{"formula": "Hf4SeS", "sg": "#187", "case": "neutral Va_S, 24-site supercell", "xc": "HSE06", "electronic DOS in a window of about ±0.4 eV centered on the Fermi energy [states/eV per atom]": 0.403}
{"formula": "Sr2PtZn3Ga4", "sg": "P-4m2", "xc": "HSE06", "electronic DOS in a window of about ±0.4 eV centered on the Fermi energy [states/eV per atom]": 0.369}
{"formula": "Mg3Sc3Rh2", "sg": "#189", "xc": "HSE06", "electronic DOS in a window of about ±0.4 eV centered on the Fermi energy [states/eV per atom]": 0.511}
{"formula": "Ta2Ni2GeSi", "sg": "#26", "case": "As_Si, sublattice concentration 1/4", "xc": "r2SCAN", "electronic DOS in a window of about ±0.4 eV centered on the Fermi energy [states/eV per atom]": 0.510}
{"formula": "Y2TaPt9", "sg": "P4/mmm", "case": "neutral Ta-on-Pt antisite (site 4 of 4), 24-atom cell", "xc": "SCAN+rVV10", "electronic DOS in a window of about ±0.4 eV centered on the Fermi energy [states/eV per atom]": 0.441}
{"formula": "Ba2Au2SnAs", "sg": "#187", "case": "neutral Va_Au (next to 3 As), 24-site supercell", "xc": "HSE06", "electronic DOS in a window of about ±0.4 eV centered on the Fermi energy [states/eV per atom]": 0.483}
{"formula": "HfZr3Se6Te2", "sg": "#156", "case": "Bi_Se (site 2 of 6), sublattice concentration 1/18", "xc": "optB88-vdW", "electronic DOS in a window of about ±0.4 eV centered on the Fermi energy [states/eV per atom]": 0.286}
{"formula": "Ca2Ni4ZnP3", "sg": "#21", "case": "S_P (5-fold site), sublattice concentration 1/9", "xc": "PBEsol", "electronic DOS in a window of about ±0.4 eV centered on the Fermi energy [states/eV per atom]": 0.541}
{"formula": "Hf5Co2Au", "sg": "#140", "case": "neutral Hf_i, 32-site supercell", "xc": "vdW-DF-cx", "electronic DOS in a window of about ±0.4 eV centered on the Fermi energy [states/eV per atom]": 0.929}
{"formula": "SnGe", "sg": "Cm", "case": "neutral Sn vacancy (next to 3 Ge and 1 Sn), 36-atom cell", "xc": "LDA", "remark": "doubtful: a label or description may not fit the structure that was computed", "electronic DOS in a window of about ±0.4 eV centered on the Fermi energy [states/eV per atom]": 0.225}
{"formula": "Sc3Pd2Zn7", "sg": "#12", "case": "Pt_Pd, sublattice concentration 1/6", "xc": "HSE12s", "electronic DOS in a window of about ±0.4 eV centered on the Fermi energy [states/eV per atom]": 0.547}
{"formula": "PuIr3B2", "sg": "#191", "case": "Pd_Ir, sublattice concentration 1/18", "xc": "MS-B86bl", "electronic DOS in a window of about ±0.4 eV centered on the Fermi energy [states/eV per atom]": 1.041, "degree of spin polarisation around EF [%]": 72.94, "net spin magnetic moment per cell [Bohr magnetons]": 29.8, "maximum spin magnetic moment on a single atom [Bohr magnetons]": 5.102}
{"formula": "PuOCl", "sg": "#129", "xc": "r2SCAN", "remark": "doubtful", "electronic DOS in a window of about ±0.4 eV centered on the Fermi energy [states/eV per atom]": 0.809, "degree of spin polarisation around EF [%]": 100}
{"formula": "PtPdF5", "sg": "C2/c", "case": "Ni substituting for Pt, 1 in 4", "xc": "PBEsol", "electronic DOS in a window of about ±0.4 eV centered on the Fermi energy [states/eV per atom]": 0.390, "degree of spin polarisation around EF [%]": -3.26, "net spin magnetic moment per cell [Bohr magnetons]": 1.975, "maximum spin magnetic moment on a single atom [Bohr magnetons]": 1.530}
{"formula": "Cu2Ge", "sg": "#129", "case": "neutral Ge_i, 24-site supercell", "xc": "r2SCAN+D3(BJ)-ATM", "electronic DOS in a window of about ±0.4 eV centered on the Fermi energy [states/eV per atom]": 0.278}
{"formula": "SrCd2Ge2", "sg": "I4/mmm", "case": "Ga substituting for Ge, 1 in 10", "xc": "PBEsol", "electronic DOS in a window of about ±0.4 eV centered on the Fermi energy [states/eV per atom]": 0.341}
{"formula": "Co16Al15W", "sg": "#225", "xc": "LDA", "electronic DOS in a window of about ±0.4 eV centered on the Fermi energy [states/eV per atom]": 0.664, "maximum spin magnetic moment on a single atom [Bohr magnetons]": 0.001}
{"formula": "MgSc3N", "sg": "P1", "xc": "v2-sregTM", "electronic DOS in a window of about ±0.4 eV centered on the Fermi energy [states/eV per atom]": 0.938}
{"formula": "Hf3Te2", "sg": "#139", "xc": "LDA", "electronic DOS in a window of about ±0.4 eV centered on the Fermi energy [states/eV per atom]": 0.647}
{"formula": "orthorhombic SrCuO2", "case": "Hf_Cu, sublattice concentration 1/8", "xc": "PBEsol", "electronic DOS in a window of about ±0.4 eV centered on the Fermi energy [states/eV per atom]": 0.296}
{"formula": "Ti4O5", "sg": "I4/m", "case": "Br substituting for O (4-fold site), 1 in 20", "xc": "HSE06", "electronic DOS in a window of about ±0.4 eV centered on the Fermi energy [states/eV per atom]": 0.222}
{"formula": "Ta2Ni4AlGe5", "sg": "I4/mmm", "xc": "LDA", "electronic DOS in a window of about ±0.4 eV centered on the Fermi energy [states/eV per atom]": 0.476}
{"formula": "YZn2Al2", "sg": "#139", "case": "neutral Ne_i, 25-site supercell", "xc": "PBEsol", "electronic DOS in a window of about ±0.4 eV centered on the Fermi energy [states/eV per atom]": 0.275}
{"formula": "infinite-layer CaCuO2", "case": "Sn_Cu, sublattice concentration 1/8", "xc": "r2SCAN", "electronic DOS in a window of about ±0.4 eV centered on the Fermi energy [states/eV per atom]": 0.112}
{"formula": "Sc2VIr5B2", "sg": "#127", "xc": "PBEsol", "electronic DOS in a window of about ±0.4 eV centered on the Fermi energy [states/eV per atom]": 0.546, "degree of spin polarisation around EF [%]": 21.16, "maximum spin magnetic moment on a single atom [Bohr magnetons]": 0.551}
{"formula": "Ca2Pt4ZnSn3", "sg": "#115", "case": "neutral Va_Ca, 30-site supercell", "xc": "rev-vdW-DF2", "electronic DOS in a window of about ±0.4 eV centered on the Fermi energy [states/eV per atom]": 0.523}
{"formula": "VSnO2", "sg": "#166", "xc": "optB86b-vdW+U", "electronic DOS in a window of about ±0.4 eV centered on the Fermi energy [states/eV per atom]": 0.115, "degree of spin polarisation around EF [%]": 19.59, "maximum spin magnetic moment on a single atom [Bohr magnetons]": 1.894}
{"formula": "MgSc3Au2", "sg": "#123", "xc": "r2SCAN", "electronic DOS in a window of about ±0.4 eV centered on the Fermi energy [states/eV per atom]": 0.795}
{"formula": "LaAu4", "sg": "#139", "xc": "vdW-DF", "electronic DOS in a window of about ±0.4 eV centered on the Fermi energy [states/eV per atom]": 0.344}
{"formula": "AlB2-type TaB2", "sg": "#191", "xc": "r2SCAN+SOC", "electronic DOS in a window of about ±0.4 eV centered on the Fermi energy [states/eV per atom]": 0.310}
{"formula": "CaMn4Ge6", "sg": "I-42m", "xc": "HSEsol", "electronic DOS in a window of about ±0.4 eV centered on the Fermi energy [states/eV per atom]": 0.411, "degree of spin polarisation around EF [%]": -6.45, "maximum spin magnetic moment on a single atom [Bohr magnetons]": 2.934}
{"formula": "FeCo7Pt8", "sg": "#12", "case": "Pd_Pt (site 4 of 4), sublattice concentration 1/24", "xc": "GAM", "electronic DOS in a window of about ±0.4 eV centered on the Fermi energy [states/eV per atom]": 1.062, "degree of spin polarisation around EF [%]": -70.70, "net spin magnetic moment per cell [Bohr magnetons]": 61.64, "maximum spin magnetic moment on a single atom [Bohr magnetons]": 3.164}